{"compound": "AuRb3Br2", "space_group": "Immm, No. 71", "method": "r²SCAN", "remark": "doubtful", "mean electron effective mass [electron masses]": 0.67}
{"compound": "HfSe", "space_group": "F-43m, No. 216", "method": "PBEsol", "density of states within about 0.2 eV of the Fermi level [states/eV per atom]": 1.390, "mean Fermi velocity [10⁵ m/s]": 2.903, "Drude plasma energy (mean over directions) [eV]": 3.565, "resistivity times mean free path, ρλ (mean over directions) [10⁻¹⁶ Ω m²]": 11.37, "energy relative to the P-6m2 structure [meV/atom]": 940.9}
{"compound": "Mg2GeSiP4", "space_group": "I-4, No. 82", "method": "r²SCAN", "hole mass (harmonic mean over directions) [m_e]": 0.359, "highest zone-centre vibration of the computed cell [cm⁻¹]": 469.8}
{"compound": "PdGaSn", "space_group": "F-43m", "system": "on the lattice of PdAlSn", "method": "MS-B86bl", "density of states within about 0.2 eV of the Fermi level [states/eV per atom]": 0.321, "mean Fermi velocity [10⁵ m/s]": 10.73}
{"compound": "PtIr5", "space_group": "Cmmm, No. 65", "method": "r²SCAN", "remark": "without LO-TO splitting", "highest zone-center phonon frequency [cm⁻¹]": 196}
{"compound": "Au6Nb2Ta", "space_group": "R-3m, No. 166", "system": "at 8 GPa", "method": "HSE06", "calculated band gap [eV]": 0.00}
{"compound": "cubic perovskite FeSrO3", "method": "TPSS", "density of states within about 0.4 eV of the Fermi level [states/eV per atom]": 0.242, "spin polarisation near the Fermi level [%]": -31.85, "largest spin moment on one atom [μB]": 2.878, "measured": "ordered moment 2.7 μB (cubic perovskite, for Fe, 77 K, stoichiometric, helical order)"}
{"compound": "AlZrHf2C4", "space_group": "Pmmm, No. 47", "method": "r²SCAN", "bulk modulus [GPa]": 225}
{"compound": "GeB", "space_group": "Iba2", "method": "SG4", "volume [Å³ per atom]": 12.7}
{"compound": "Au2Cs3Br", "space_group": "Immm, No. 71", "method": "PET-OMat-S (machine-learned potential)", "lowest optical phonon at the zone centre (negative if imaginary) [cm⁻¹]": 25.71}
{"compound": "La2PSe", "space_group": "P4/mmm, No. 123", "method": "r²SCAN", "resistivity from phonons at 300 K (in the basal plane) [μΩ cm]": 19.43, "resistivity from phonons at 300 K (along c) [μΩ cm]": 19.39, "electron-phonon coupling constant λ": 0.250, "electrons' mean free path at 300 K [nm]": 10.50}
{"compound": "HgZn2Mg3S6", "space_group": "P3m1, No. 156", "method": "r2SCAN+rVV10", "calculated band gap [eV]": 1.65}
{"compound": "Al3AgTi2", "space_group": "Cmmm, No. 65", "method": "TPSS", "remark": "doubtful: it includes the strain energy of another functional's geometry", "formation energy [eV per atom]": -0.35}
{"compound": "PdCoHf2Ge2", "space_group": "P3m1, No. 156", "method": "r²SCAN", "resistivity at 300 K [μΩ cm]": 73.7}
{"compound": "HgSe", "space_group": "Cmc21, No. 36", "method": "PET-OMat-S+D3(BJ) (machine-learned potential)", "highest zone-centre vibration of the computed cell [cm⁻¹]": 174.7}
{"compound": "PtRh", "space_group": "P-6m2", "method": "r2SCAN+rVV10", "density of states within about 0.2 eV of the Fermi level [states/eV per atom]": 2.023, "mean Fermi velocity [10⁵ m/s]": 3.073}
{"compound": "PbCdS2", "space_group": "P4/mmm, No. 123", "method": "MS-PBEl", "volume [Å³ per atom]": 23.9}
{"compound": "Ba3CaSn2Bi2", "space_group": "Fmmm", "method": "PET-OMat-S (machine-learned potential)", "elastic Debye temperature [K]": 130.5}
{"compound": "PbSnGe2Si8", "space_group": "P1, No. 1", "method": "LAK", "remark": "doubtful: it includes the strain energy of another functional's geometry", "formation energy [eV per atom]": 0.16}
{"compound": "SnHfO4", "space_group": "I41/amd, No. 141", "method": "PET-OMat-S (machine-learned potential)", "volume [Å³ per atom]": 13.2}
{"compound": "Ca2ICl3", "space_group": "Cm, No. 8", "method": "LDA", "remark": "doubtful: it includes the strain energy of another functional's geometry", "energy of mixing from CaI2 and CaCl2 in the R-3m structure [meV/atom]": 13.21}
{"compound": "TiNa2K2Te4", "space_group": "C222, No. 21", "system": "-2% biaxial strain in the (100) plane", "method": "HISS", "calculated smallest direct gap [eV]": 2.448, "energy relative to the unstrained cell [meV/atom]": 1.503, "mean in-plane stress, positive in tension [GPa]": -0.292}
{"compound": "LaRa2SbO6", "space_group": "R-3, No. 148", "system": "-0.75% uniaxial strain along [11-20]", "method": "HSE06", "calculated smallest direct gap [eV]": 5.620}
{"compound": "YLiSe2", "space_group": "R-3m, No. 166", "method": "HSE06", "calculated band gap [eV]": 2.28}
{"compound": "CrYO3", "space_group": "R-3c, No. 167", "system": "on the lattice of LaCrO3", "method": "r²SCAN", "remark": "without LO-TO splitting", "highest zone-center phonon frequency [cm⁻¹]": 654}
{"compound": "Ca2Cu2PAs", "space_group": "P-6m2", "method": "MACE-MPA-0 (machine-learned potential)", "bulk modulus [GPa]": 69}
{"compound": "GaAgSe2O8", "space_group": "C2/m, No. 12", "system": "-1% biaxial strain in the (001) plane", "method": "HSEsol", "calculated band gap [eV]": 3.25}
{"compound": "SnInZnMg", "space_group": "P3m1, No. 156", "method": "r2SCAN+SOC", "density of states within about 0.2 eV of the Fermi level [states/eV per atom]": 0.375, "mean Fermi velocity [10⁵ m/s]": 8.969}
{"compound": "AlCo2Ge2", "space_group": "P-3m1, No. 164", "system": "+1% biaxial strain in the (0001) plane", "method": "PET-OMat-S (machine-learned potential)", "lowest optical phonon at the zone centre (negative if imaginary) [cm⁻¹]": 135.7}
{"compound": "ZnSn4S2Se3", "space_group": "Imm2, No. 44", "system": "on the lattice of Cd4ZnS2Se3", "method": "PBEsol", "calculated band gap [eV]": 0.00}
{"compound": "RbNaI2O6", "space_group": "Pm", "method": "PBEsol", "hole mass (harmonic mean over directions) [m_e]": 0.438}
{"compound": "Ta3W2Ti", "space_group": "P3m1", "method": "EAM (force field)", "shear modulus (Hill average) [GPa]": 83.84, "Young's modulus (Hill average) [GPa]": 220.6, "elastic constant C11 [GPa]": 328.8, "elastic constant C12 [GPa]": 145.5, "elastic constant C13 [GPa]": 127.8, "elastic constant C33 [GPa]": 335.1}